Calculated properties

Within r2SCAN meta-GGA, Heusler Co2NbAl in Fm-3m is found to have a CIELAB lightness L* of 80, a CIELAB a* of -3, a b* of -6 and a CIE 1976 a,b chroma of 7. Within r2SCAN meta-GGA, Sr₃Zn₂Sn₃ in Cmcm is found to have an interband ε2 at 0.5 eV of 7.3, an interband ε2 at 0.75 eV of 13, an interband ε2 at 1 eV of 19, an interband ε2 at 1.25 eV of 18, an interband ε2 at 1.5 eV of 22 and an interband ε2 at 2 eV of 24. Within r2SCAN+rVV10, Zn3SnSb3 in R-3 is found to have a Zn 3d contribution to N(EF) in states per eV per Zn atom of 0.012, a Sn 5s contribution to N(EF) in states per eV per Sn atom of 0.16, a Sn 5p contribution to N(EF) in states per eV per Sn atom of 0.14, a Sb 5s contribution to N(EF) in states per eV per Sb atom of 0.012 and a Sb 5p contribution to N(EF) in states per eV per Sb atom of 0.47. Y₃CSb in Cmcm was studied in r2SCAN meta-GGA, where its electron count per formula unit in the interstitial region equals 0.09. Within r2SCAN meta-GGA, Y₆CuS₄ in Cmcm is found to have a 450 nm reflectance of 29 %, a 550 nm reflectance of 46 %, a 633 nm reflectance of 58 % and a 650 nm reflectance of 60 %. Within r2SCAN shifted to the HSE06 gap, PdAlF₆ in P1̄ is found to have a n∞ of 1.67, an ε∞ of 2.80, a n at 589 nm of 1.72, a static electronic birefringence of 0.131, an optical anisotropy Δn (589 nm) of 0.145 and a νd of 19. Ce₂H₂IBr₃ in P3m1 was studied in r2SCAN+rVV10, where its mean atomic volume equals 25.7 Å3/atom. Within r2SCAN+rVV10, Rb₂PtAs₂ in Cmcm is found to have a bulk modulus K of 24 GPa. Ca₁₁Ga₇ in Fm3̄m was studied in r2SCAN meta-GGA (remark: metallic, and in good metals electrons carry most of the heat), where its B/G ratio equals 1.53, its longitudinal sound velocity equals 4.73 km/s, its shear sound velocity equals 2.80 km/s, its Debye sound velocity vD equals 3.10 km/s, its Debye temperature equals 302 K and its minimum phonon thermal conductivity equals 0.61 W/(m·K). La₄YPd₁₅ in P4/mmm was studied in r2SCAN meta-GGA, where its mean La Bader volume equals 18.0 Å^3, its mean Y Bader volume equals 13.4 Å^3 and its mean Pd Bader volume equals 18.6 Å^3. Within r2SCAN meta-GGA, ScSn in I41/amd is found to have a stiffness matrix element C11 of 145 GPa, a stiffness matrix element C12 of 85.7 GPa, a stiffness matrix element C13 of 26.1 GPa, a stiffness matrix element C33 of 143 GPa, a stiffness matrix element C44 of 46.2 GPa and a stiffness matrix element C66 of 88.0 GPa. Ta₄ZnSi in P4/mcc was studied in r2SCAN meta-GGA, where its Ta-site Vzz equals -9.57 ×10²¹ V/m², its electric field gradient asymmetry η at the tantalum nucleus equals 0.59, its magnitude of CQ(Ta) equals 734 MHz, its highest nuclear quadrupole resonance frequency of tantalum equals 151 MHz, its Zn-site Vzz equals 2.65 ×10²¹ V/m² and its electric field gradient asymmetry η at the zinc nucleus equals 0.00. TiMoTe₃F in P3m1 was studied in r2SCAN+rVV10, where its saturation magnetic polarisation Js equals 0.086 T. C₄H₄BrN₂O₃Rb in P2₁/c was studied in r2SCAN+rVV10, where its stiffness matrix element C11 equals 40.1 GPa, its stiffness matrix element C12 equals 16.5 GPa, its stiffness matrix element C13 equals 9.5 GPa, its stiffness matrix element C22 equals 35.7 GPa, its stiffness matrix element C23 equals 11.0 GPa and its stiffness matrix element C33 equals 17.7 GPa. TiPt in Cmcm was studied in r2SCAN meta-GGA, where its interband ε2 at 0.5 eV equals 50, its interband ε2 at 0.75 eV equals 50, its interband ε2 at 1 eV equals 39, its interband ε2 at 1.25 eV equals 38, its interband ε2 at 1.5 eV equals 34 and its interband ε2 at 2 eV equals 22. CuGaI₂Br₂ in C2 was studied in r2SCAN+rVV10, where its NN Ga–Br separation equals 2.37 Å, its NN Cu–Br separation equals 2.46 Å and its NN Ga–I separation equals 2.55 Å. Within r2SCAN meta-GGA, Ag₆AuSb in P4/mmm is found to have a bare Drude plasma energy of 6.44 eV, an unscreened plasma energy (minimum over polarisation directions) of 6.13 eV, a plasmonic FOM (−Re ε/Im ε) at 633 nm of 1.2, a solar absorptance αs (opaque) of 25 %, a daylight transmittance of a 10 nm film of 33 % and a spectral width of the hyperbolic regime of 0.00 eV. La₆As₂P₃S in C2/m was studied in r2SCAN+rVV10, where its stiffness matrix element C46 equals -9.2 GPa. Within r2SCAN meta-GGA, BaSrSn₄ in F4̄3m is found to have a mean atoms-in-molecules (AIM) charge on Ba of 1.14 e, a mean atoms-in-molecules (AIM) charge on Sr of 1.36 e and a mean atoms-in-molecules (AIM) charge on Sn of -0.62 e. Ca₂Ir₂In₃Al in Cm was studied in r2SCAN meta-GGA, where its mean atomic volume equals 21.7 Å3/atom. Within r2SCAN meta-GGA, LaAgAl2 in R-3m is found to have a bare Drude plasma energy of 3.60 eV, an unscreened plasma energy (minimum over polarisation directions) of 3.08 eV, a lowest plasmon energy of 12.39 eV, a plasmonic FOM (−Re ε/Im ε) at 633 nm of 0.16, a solar absorptance αs (opaque) of 38 % and a daylight transmittance of a 10 nm film of 20 %. Li₂FePuO₆ in R3 was studied in r2SCAN+U, where its opposite-spin valence band edge below the VBM equals 0.29 eV and its opposite-spin CBM relative to the overall CBM equals 0.42 eV. Au₄HgP₁₀ in R3m was studied in r2SCAN meta-GGA, where its interband ε2 at 3 eV equals 13 and its interband ε2 at 5 eV equals 11. Li6NiFe(CO3)2(PO4)2 in Pm was studied in HSE06 hybrid DFT, where its calculated E_gap equals 3.46 eV.